Calculations on GaSeH (P1) with HSE06+D3(BJ) yield a lowest optical phonon at the zone centre (negative if imaginary) of 57.90 cm⁻¹.